| Compound | Symmetry | Method | Result |
|---|---|---|---|
| Na3TbBi2Se6 | C2/m | r2SCAN+rVV10 | electron mass (along b) 0.34 m_e; electron mass (along a) 0.35 m_e; electron mass (normal to the ab plane) 8.4 m_e |
| CH₅B₉Br₅Cs | P4/nmm | r2SCAN+rVV10 | electron mass (in the ab plane) 0.60 m_e; electron mass (along c) 14 m_e |
| Mn₂TiO₆ | P3̄1m | r2SCAN+U | electron mass (in the ab plane) 1.9 m_e; electron mass (along c) 1.2 m_e |
| Rb2LiRh3F12 | R-3m | r2SCAN | electron mass (in the ab plane) 5.6 m_e |